{"compound": "clean (111) surface of platinum", "system": "surface Pt atom (bonded to 9 Pt, and to Cl of the adsorbate; level with the adsorbate-free surface's top heavy atom; one of 4 alike) beside the adsorbed product of the step TaCl5 → TaCl4* + Cl*, surface coverage 0.94 nm⁻²", "method": "PBEsol ΔSCF on r2SCAN+rVV10 geometries", "remark": "its lab check passed, but had no case like this; the program warned about the relaxation's electronic state; the product may have lower forms", "Pt 4f7/2 core-level binding energy relative to E_F (calibrated against one experimental peak) [eV]": 70.97, "Pt 4f7/2 CLS relative to the substrate component [eV]": -0.09}